Computed values

Crystal  Space group  System  Method  Remark  Result
hydroxylated wurtzite ZnO(0001) (5.6 bridging OH/nm²)  -  O atom (in HO2; bonded to H and O, and to Zn of the surface; donating an H bond to O) of the adsorbed product of the step OH* + H2O2 → OOH* + H2O, surface coverage 0.92 nm⁻²  r²SCAN on r²SCAN+rVV10 geometries  the slab has an unscreened polarization field; the product may have lower forms; less sure, as electrons probably drifted into a level that the hole pulls down  Bader charge of O (with the core hole, counting its charge) -0.48 e; adsorbate's gain of Bader electrons with the core hole (which overstates the charge transfer) 0.43
reaction Mo(Cp)* → Mo(cyclo[CCHCHCHCH])* + H* on Mo/Si-terminated tetragonal MoSi2(110)  -  -  optB88-vdW//rev-vdW-DF2  the same calculation in rev-vdW-DF2 missed its lab check  activation barrier from the adsorbed reactant 0.90 eV
gaseous Mo(PF3)3  -  name: tris(trifluorophosphine)molybdenum  binary-encounter-Bethe (BEB) theory on G0W0 levels//ωB97X-D3(BJ)  not checked against measurements  electron-impact ionization rate coefficient (Maxwellian electrons, kT = 2 eV) 6.9e-16 m³/s; electron-impact ionization rate coefficient (Maxwellian electrons, kT = 3 eV) 4.5e-15 m³/s; electron-impact ionization rate coefficient (Maxwellian electrons, kT = 5 eV) 2.7e-14 m³/s; electron-impact ionization rate coefficient (Maxwellian electrons, kT = 10 eV) 1.4e-13 m³/s
grain-boundary diffusion of C along the (11$\bar{2}$1)[1$\bar{1}$00] symmetric tilt boundary of hcp Ru  -  -  RPBE  the same calculation in r2SCAN missed its lab check  segregation energy from its most stable site in bulk Ru (negative if bound) -0.30 eV
gas-phase oxidative-addition pathway from Rh(CH$_{2}$CHCH$_{2}$)(CO)$_{2}$ + CH$_{4}$ to RhH(CH$_{2}$CHCH$_{2}$)(CH$_{3}$)(CO)$_{2}$  -  -  PW6B95-D3(BJ)//ωB97X-D3(BJ)  the same calculation in ωB97M-V missed its lab check on transition metals' reaction enthalpies; a species has a lower, rearranged form  reaction enthalpy at 298 K 127.9 kJ/mol
anatase TiO2  I41/amd  Co on Ti's site, charge 0, spin 1/2, about C2v symmetry, nucleus: O with 2 Ti at 1.90 to 1.98 Å and 1 Co at 1.91 Å, 1.91 Å from the atom with the most spin, mean of 2 alike  HSE06  a lower, rearranged state exists  net p spin on the atom (in its PAW sphere) -0.031 electrons
an extra Ti atom in hydrogenated amorphous silicon nitride (SiN:H) with 20% H  -  charge 0, mean over cells' lowest sites  DD-PBE0 on r²SCAN geometries  not checked against measurements; the glass is a bond-switching model; this method may prefer other sites  solution energy (against a free Ti atom) -4.77 eV
amorphous In-Zn oxide (In:Zn = 5:1)  -  In atom (bonded to 6 O at 2.06 to 2.61 Å), defect-free, quenched sample 4  LAK on r²SCAN geometries  such values missed their lab check, which had only other elements; a learned potential made the glass  quadrupole coupling C_Q of ¹¹⁵In 148 MHz
otherwise adsorbate-free GaN(10$\bar{1}$0) surface  -  reaction C2H5* + H* → C2H6(g) (recombinative desorption) at two top atoms that face each other across a trough (Ga-C2H5 and N-H), in-plane supercell area 1.32 nm²  r²SCAN+rVV10  -  Bader charge of the reacting Ga atom at the transition state 1.63 e; Bader charge of the reacting N atom at the transition state -1.57 e; Bader charge of the reacting H atom at the transition state 0.38 e; Bader charge of the reacting C atom at the transition state -0.44 e
4H-SiC  -  pair made of the H interstitial and Ga at the Si position, ground-state configuration in each charge state  HSE06  not checked against measurements  change in formation energy at a hydrostatic volume change of -1.5% (charge 0) 161 meV; change in formation energy at a hydrostatic volume change of +1.5% (charge 0) -162 meV; change in formation energy at -2% biaxial strain in the (001) plane (charge 0) 340 meV; change in formation energy at -1% strain under uniaxial stress along [100] in the most favourable orientation (charge 0) 40 meV; change in formation energy at +1% strain under uniaxial stress along [100] in the most favourable orientation (charge 0) -111 meV
ZrO$_{2}$:La (Pca2₁, 6.25% cation-site substitution, 1.56% of O sites vacant for charge balance)  -  in-plane cell vectors of the polar phase's (001) plane scaled by -3% biaxial strain, own orientation of lowest energy, one special quasi-random Zr$_{30}$La$_{2}$O$_{63}$ cell  r²SCAN+rVV10  not checked against measurements  shortest edge of the pseudocubic cell 4.934 Å; middle edge of the pseudocubic cell 5.141 Å; longest edge of the pseudocubic cell 5.360 Å
ScF3(100) at its fivefold site  -  reaction Sc(acnac)3* → Sc vacancy + Sc(acnac)3(g) (acnac = 4-iminopent-2-en-2-olate) at a top Sc atom (originally bonded to 5 F), 1.62 nm² cell  rev-vdW-DF2//r²SCAN+rVV10  not checked against measurements; a state may be metastable; crowded by its periodic images; includes a rearrangement of the surface; the vacancy's form may be peculiar to r2SCAN+rVV10  desorption energy of the etch product 3.55 eV
H2 adsorbed on Al-terminated θ-CuAl2(001) precovered with 6.8 I per nm²  -  1.46 nm² cell  rev-vdW-DF2  -  net Bader charge on the adsorbate -0.01 e; work function change on adsorption 0.00 eV; highest harmonic wavenumber of the adsorbate 4278 cm-1
zinc-blende InP  -  C interstitial, charge state +2, free-carrier scattering neglected  HSE06 (partly with r²SCAN force constants) + T-matrix and Boltzmann transport  the same calculation in r2SCAN missed its lab check on dopants that give free carriers; the defect's scattering is probably a little low; from a small supercell, whose images affect the defect strongly  lattice thermal conductivity at 300 K (1e17 defects/cm³) 69.2 W/(m K); lattice thermal conductivity at 300 K (1e18 defects/cm³) 57.3 W/(m K); lattice thermal conductivity at 300 K (1e19 defects/cm³) 35.8 W/(m K); lattice thermal conductivity at 300 K (1e20 defects/cm³) 16.9 W/(m K)
antiparallel-stacked AlTe bilayer (GaSe structure) in AbbA/BaaB stacking  -  stacking written from the bottom layer up, anion sites capitalized  rev-vdW-DF2 with spin-orbit coupling  not checked against measurements  valence band maximum relative to the vacuum above (at 0.08 of the way from Γ to K) -5.153 eV; share of the valence band maximum on layer 1 from the bottom 50 %; share of the valence band maximum on layer 2 from the bottom 50 %; conduction band minimum relative to the vacuum above (at K) -3.838 eV; share of the conduction band minimum on layer 1 from the bottom 50 %; share of the conduction band minimum on layer 2 from the bottom 50 %
α-Al$_{2}$O$_{3}$  No. 167  Pt at the Al position, charge 0, spin 1/2, about C1 symmetry, nucleus: O with 3 Al at 1.86 to 2.04 Å and 1 Pt at 2.03 Å, 2.03 Å from the atom with the most spin  HSE06  -  isotropic ¹⁷O hyperfine coupling a -16.6 MHz; axial ¹⁷O hyperfine coupling b (A∥ = a + 2b) -4.01 MHz; quadrupole coupling eQVzz/h of ¹⁷O -4.37 MHz; field-gradient asymmetry η 0.79; net spin on the atom (in its Voronoi cell) 0.018 electrons; net s spin on the atom (in its PAW sphere) 0.002 electrons
t-ZrO$_{2}$:Lu (P42/nmc) with 6.25% Lu on the cation sublattice and 1.56% charge-compensating V_O on the O sublattice  -  in-plane cell vectors of the polar phase's (111) plane scaled by +2% biaxial strain, own orientation of lowest energy, one special quasi-random Zr$_{30}$Lu$_{2}$O$_{63}$ cell  r²SCAN+rVV10  this method missed its lab check  energy relative to the polar Pca21 film -2.1 meV per formula unit
the reaction Ti(CH3)2* → Ti(CH2)(CH3)* + H* on Si/Ti-terminated C54-TiSi2(131) (axes a < b < c)  -  -  optB88-vdW//rev-vdW-DF2  the same calculation in rev-vdW-DF2 missed its lab check; the barrier may be too low, as DFT didn't follow the whole path  activation barrier from the adsorbed reactant 1.04 eV
BeSe  F-43m  in shear on (111) along [-1-12], other stresses relaxed  r²SCAN  this method missed its lab check  ideal shear strength (first peak of the true stress) 14.3 GPa; ratio of the ideal strength to the shear modulus 0.301
ZrO$_{2}$:Er (Pca2₁, 6.25% cation-site substitution, 1.56% of O sites vacant for charge balance)  -  in-plane cell vectors of the polar phase's (001) plane scaled by -2% biaxial strain, own orientation of lowest energy, one special quasi-random Zr$_{30}$Er$_{2}$O$_{63}$ cell  r²SCAN+rVV10  not checked against measurements  energy relative to the polar Pca21 film -24.6 meV per formula unit
N1 Ti2  No. 136  vacancy-mediated migration of Cr, substitutional on the Ti site, paired with V_Ti  r²SCAN  this method missed its lab check  activation energy of diffusion at a fixed vacancy concentration 2.08 eV
CH$_{3}$C(CH)NCHCH(ads) → CH$_{3}$CCH(ads) + CHCHN(ads) on NiSi(010) (Ni–Si termination, axis order b < a < c)  -  -  optB88-vdW//rev-vdW-DF2  not checked against measurements  reaction energy (each species adsorbed separately) -0.10 eV
a-In-Ga-O (cation ratio In:Ga = 2:1)  -  O atom (bonded to 2 In and 2 Ga; to 2 In and 1 Ga without the defect; 3.33 Å from the defect) at interstitial H (charge -1; as H on metal; nearest metals In at 1.7 Å, Ga at 2.6 Å, In at 2.8 Å, In at 3.0 Å and In at 3.4 Å)  LAK on r²SCAN geometries  such values missed their lab check; a learned potential made the glass; usually not the lowest form at this charge; includes a lasting rearrangement of the glass  quadrupole coupling C_Q of ¹⁷O 1.84 MHz
reconstructed β-Si$_{3}$N$_{4}$(0001) surface, free of adsorbates  -  one impact of a neutral 25 eV Cl atom, perpendicular impact aimed 0.1 Å from the highest Si atom, trajectory 0.10 Å from an Si lying 0.6 Å below the top and 1.66 Å from an N at the top, slab temperature 0 K, depth increasing into the slab from zero at the host's highest atom, negative above it  r²SCAN molecular dynamics  one trajectory, not a mean  kinetic energy of the slab (at 0.8 fs) 0.00 eV; kinetic energy of the slab (at 6.1 fs) 0.01 eV; kinetic energy of the slab (at 11.5 fs) 0.06 eV; kinetic energy of the slab (at 16.8 fs) 0.23 eV; kinetic energy of the slab (at 22.3 fs) 4.73 eV; kinetic energy of the slab (at 29.6 fs) 15.76 eV